Simulation summary

formula & case & functional & remark & result \\
\hline
Al(C2H5)2(hfac) adsorbed on Al/Cu-terminated θ-CuAl2(101) & hfac: hexafluoroacetylacetonate & rev-vdW-DF2 & - & ΔZPE_ads -0.03 eV; adsorbate net charge from Bader charge analysis -1.63 e; work function change upon adsorption at one adsorbate per 1.88 nm² 0.20 eV; highest harmonic wavenumber of the adsorbate 3085 cm⁻¹ \\
AlH2(N(CH3)2) adsorbed on Al-terminated Ni2Al3(10-11) & - & rev-vdW-DF2 & - & ΔZPE_ads 0.04 eV; work function change upon adsorption at one adsorbate per 1.21 nm² -0.04 eV; highest harmonic wavenumber of the adsorbate 2980 cm⁻¹ \\
BH$_2$OC(CF$_3$)(CHC(CF$_3$)(O)) adsorbed on the Ir(111) surface & - & rev-vdW-DF2 & a bond is so stretched that an adsorbate may be little more than its pieces; a lower, chelated state may have been missed; some starts fell apart, so it may be short-lived & ΔZPE_ads -0.16 eV; work function change upon adsorption at one adsorbate per 1.61 nm² 0.12 eV \\